Simulation summary

With r2SCAN meta-GGA, we obtain for a Ti-for-Mo substitution in CMoNNb (space group P-6m2, no. 187) (1 out of 8) a density of states within about 0.4 eV of the Fermi level of 0.406 states/eV per atom.
Calculations on a neutral Al interstitial in In3Al4P4Sb3 (space group R3m) (42-atom cell) with HSE06 hybrid DFT yield a density of states within about 0.4 eV of the Fermi level of 0.142 states/eV per atom.
With r2SCAN meta-GGA, we obtain for a W-for-vanadium substitution (5-fold site) in titanium vanadium carbide (Ti2V3C4) (space group C2/m, no. 12) (1 out of 9) a density of states within about 0.4 eV of the Fermi level of 0.407 states/eV per atom.
With HISS, we obtain for a Ge-for-Sn substitution in intermetallic AgGaSn2 (space group P4/mmm, no. 123) (x_Ge = 25%) a density of states within about 0.4 eV of the Fermi level of 0.302 states/eV per atom.
With HSE06 hybrid DFT, we obtain for a Zn-for-Pd substitution (next to 10 Pd and 2 V) in intermetallic VPd8 (space group I4/mmm, no. 139) (1 out of 24) a density of states within about 0.4 eV of the Fermi level of 0.545 states/eV per atom.
With SCAN+rVV10, we obtain for AgAl4IrNiPt (space group Amm2, no. 38) a density of states within about 0.4 eV of the Fermi level of 0.322 states/eV per atom.
Calculations on hafnium tungsten titanium oxide (HfWTi2O8) (space group C222, no. 21) with r2SCAN meta-GGA yield a density of states within about 0.4 eV of the Fermi level of 0.353 states/eV per atom, a spin polarisation near the Fermi level of 82.34 % and a largest spin moment on one atom of 0.597 μB.
Calculations on V substituting for Cr in HfZrCr4 (space group F-43m) (1 in 16) with r2SCAN meta-GGA yield a density of states within about 0.4 eV of the Fermi level of 0.766 states/eV per atom.
Calculations on a neutral vacancy on the Rh sublattice (site 2 of 2) in intermetallic WMoRh2 (space group Pmm2, no. 25) (32-site supercell) with r2SCAN+SOC yield a density of states within about 0.4 eV of the Fermi level of 0.778 states/eV per atom.
With r2SCAN meta-GGA, we obtain for Ta substituting for Cu in theta-Al2Cu (space group I4/mcm) (25% Ta) a density of states within about 0.4 eV of the Fermi level of 0.375 states/eV per atom.
With HSE06 hybrid DFT, we obtain for B2CoFe4Si (space group Fmmm, no. 69) a density of states within about 0.4 eV of the Fermi level of 0.334 states/eV per atom, a spin polarisation near the Fermi level of -47.98 % and a largest spin moment on one atom of 2.718 μB.
Calculations on Mg2CuAl (space group P4mm) with rMS-RPBEl yield a density of states within about 0.4 eV of the Fermi level of 0.344 states/eV per atom.
With SOGGA, we obtain for Bi substituting for Ge in Sc2Ge (space group P4/nmm) (1 in 8) a density of states within about 0.4 eV of the Fermi level of 0.894 states/eV per atom.
With v2-sregTM, we obtain for intermetallic Ru2Co3 (space group P3m1, no. 156) a density of states within about 0.4 eV of the Fermi level of 1.057 states/eV per atom, a spin polarisation near the Fermi level of -30.92 % and a largest spin moment on one atom of 1.761 μB.
With r2SCAN meta-GGA, we obtain for a Si-for-Ga substitution in intermetallic Hf6CuGa2 (space group P-62m, no. 189) (1 out of 6) a density of states within about 0.4 eV of the Fermi level of 0.819 states/eV per atom.
Calculations on intermetallic MoRu2Ni2 (space group I4mm, no. 107) with r2SCAN+rVV10 yield a density of states within about 0.4 eV of the Fermi level of 1.176 states/eV per atom.
Calculations on a neutral Pt-on-Hf antisite in HfPt2Ag (space group P4/mmm) (32-atom cell) with r2SCAN+rVV10 yield a density of states within about 0.4 eV of the Fermi level of 0.306 states/eV per atom.
With GGA-PBEsol, we obtain for a neutral vacancy on the Cu sublattice in intermetallic Ta3Ru4Cu (space group Pmmm, no. 47) (32-site supercell) a density of states within about 0.4 eV of the Fermi level of 0.461 states/eV per atom.
Calculations on Pt substituting for Ni in NbFeIrNi (space group Pmmm) (1 in 8) with r2SCAN+rVV10 yield a density of states within about 0.4 eV of the Fermi level of 0.473 states/eV per atom, a spin polarisation near the Fermi level of -40.89 %, a net spin moment of the cell of 14.79 μB and a largest spin moment on one atom of 2.565 μB.
Calculations on NbSSe3W (space group Pmn21, no. 31) with optB88-vdW yield a density of states within about 0.4 eV of the Fermi level of 0.448 states/eV per atom.
Calculations on a neutral Ti-on-Ir antisite in Ti3Ir2Ge3 (space group P-62m) (24-atom cell) with vdW-DF2 (remark: doubtful: the average over energy may be far from the value at the Fermi level itself, and can even change the other way) yield a density of states within about 0.4 eV of the Fermi level of 0.841 states/eV per atom.
Calculations on V substituting for Mo (site 4 of 5) in Ta2WMo5N8 (space group P3m1) (6.67% V) with r2SCAN meta-GGA yield a density of states within about 0.4 eV of the Fermi level of 0.341 states/eV per atom.
With HSE06 hybrid DFT, we obtain for intermetallic Sr2AuAg3Al4 (space group C222, no. 21) a density of states within about 0.4 eV of the Fermi level of 0.402 states/eV per atom.
With r2SCAN meta-GGA, we obtain for neutral Sr on the Bi site in intermetallic Sr6PtBi2 (space group P-62m, no. 189) (27-site supercell) a density of states within about 0.4 eV of the Fermi level of 0.642 states/eV per atom.
Calculations on La3Ru2Sn7 (space group P2/m) with r2SCAN meta-GGA yield a density of states within about 0.4 eV of the Fermi level of 0.588 states/eV per atom.
Calculations on an Ag-for-In substitution (14-fold site) in intermetallic SrSc2In3 (space group P4/mmm, no. 123) (1 out of 12) with HSE06 hybrid DFT yield a density of states within about 0.4 eV of the Fermi level of 0.495 states/eV per atom.
Calculations on a neutral vacancy on the C sublattice (site 5 of 5) in titanium zirconium molybdenum carbide (Ti2Zr2MoC5) (space group R3m, no. 160) (40-site supercell) with BEEF-vdW (remark: doubtful: the average over energy may be far from the value at the Fermi level itself, and can even change the other way) yield a density of states within about 0.4 eV of the Fermi level of 0.262 states/eV per atom.
With DFT-LDA, we obtain for Ni substituting for Co in YbCo2 (space group Fd-3m) (1 in 16) (remark: 4f moments left out) a density of states within about 0.4 eV of the Fermi level of 1.387 states/eV per atom, a spin polarisation near the Fermi level of -46.30 %, a net spin moment of the cell of 12.21 μB and a largest spin moment on one atom of 0.939 μB.
Calculations on intermetallic Y4Sn3 (space group I-43d, no. 220) with r2SCAN meta-GGA yield a density of states within about 0.4 eV of the Fermi level of 0.478 states/eV per atom.
With TM, we obtain for a neutral La-on-Ni antisite (site 3 of 3) in La2Ni4GaSi3 (space group P-4m2) (30-atom cell) a density of states within about 0.4 eV of the Fermi level of 0.637 states/eV per atom.
With vdW-DF2, we obtain for Y substituting for Sc in ScRh3B4 (space group P63/m) (1 in 4) a density of states within about 0.4 eV of the Fermi level of 0.193 states/eV per atom.
Calculations on a neutral vacancy on the Zn sublattice in intermetallic Y2ZnAl (space group Amm2, no. 38) (24-site supercell) with HSE06 hybrid DFT yield a density of states within about 0.4 eV of the Fermi level of 0.770 states/eV per atom.